Computed values

We ran EAM (force field) on L1₂-ordered Pt3Ag (under uniaxial strain of +2% in the [110] direction, other dimensions fixed) (remark: without LO-TO splitting) and found that its highest optical phonon frequency at Γ is 184 cm⁻¹.
When rhombohedral BiAlPAs [No. 160] is calculated with SevenNet-l3i5 (machine-learned potential) (remark: without LO-TO splitting), the highest optical phonon frequency at Γ is 385 cm⁻¹.
When rhombohedral RbLi2P [No. 166] is calculated with DFT-PBEsol (remark: without LO-TO splitting), the highest optical phonon frequency at Γ is 459 cm⁻¹.
We ran DFT-PBEsol on orthorhombic MoZrTa2Si2 [No. 42] (remark: without LO-TO splitting) and found that its highest optical phonon frequency at Γ is 429 cm⁻¹.
When hexagonal rubidium hydride [No. 194] (lattice fixed to that of CsH) is calculated with DFT-PBEsol (remark: without LO-TO splitting), the highest optical phonon frequency at Γ is 675 cm⁻¹.
We ran rVV10 on trigonal W3Se4Te2 [No. 164] (remark: without LO-TO splitting) and found that its highest optical phonon frequency at Γ is 249 cm⁻¹.
We ran DFT-HSE06 on trigonal SrCd2Bi2 [No. 164] (remark: without LO-TO splitting) and found that its highest optical phonon frequency at Γ is 121 cm⁻¹.
When rhombohedral In3Ga2P3Sb2 [No. 160] is calculated with PET-OMat-S+D3(BJ) (machine-learned potential) (remark: without LO-TO splitting), the highest optical phonon frequency at Γ is 347 cm⁻¹.
We ran MACE-MPA-0 (machine-learned potential) on rhombohedral LiLa2FeO6 [No. 148] (remark: not the ground state; without LO-TO splitting) and found that its highest optical phonon frequency at Γ is 501 cm⁻¹.
When orthorhombic Ca2RhNiZn [No. 44] is calculated with DFT-r2SCAN (remark: without LO-TO splitting), the highest optical phonon frequency at Γ is 213 cm⁻¹.
We ran DFT-HSE06 on rhombohedral SnGe2C [No. 160] (remark: without LO-TO splitting) and found that its highest optical phonon frequency at Γ is 619 cm⁻¹.
When Mg2Zn2S3Se [Pm] (+1.6% uniaxial strain along [010]) is calculated with DFT-r2SCAN (remark: without LO-TO splitting), the highest optical phonon frequency at Γ is 355 cm⁻¹.